Computed values

## fluorite ceria, interstitial Ta atom (Ta<sub>i</sub>), in the growth that favours it most, with chemical potentials relative to the elements of -3.22 eV for Ta
r2SCAN with HSE06 band edges results
remark: a lower state may be missing; an unsure finite-size correction; not checked against measurements
formation energy with Fermi level at valence band top (charge +5): -8.62 eV
formation energy with Fermi level at valence band top (charge +4): -6.59 eV
formation energy with Fermi level in mid gap: 0.45 eV

## Li2IrIn (F-43m), (001) top surface, current in that plane and perpendicular to [110], single crystal with fully diffuse surfaces
r2SCAN + a Boltzmann size-effect model results
remark: not checked against measurements; its bulk resistivity comes from a calculation that missed its lab check
thin-film resistivity at 295 K (5 nm thick): 19.8 μΩ cm
thin-film resistivity at 295 K (10 nm thick): 14.3 μΩ cm
thin-film resistivity at 295 K (20 nm thick): 11.0 μΩ cm